Simulation summary

GGA-PBEsol predicts that ZrMoP (space group P6̄2m) (biaxial ε∥ = +1.6%, (0001) plane) has a strain perpendicular to the (0001) plane of -1.192 %.

GGA-PBE gives In₂AlGaP₃As (space group Pmm2) (under 1 GPa) (remark: doubtful) a mean clamped-ion dielectric constant of 10.79 and a n_avg (long-wavelength limit, mean over directions) of 3.285.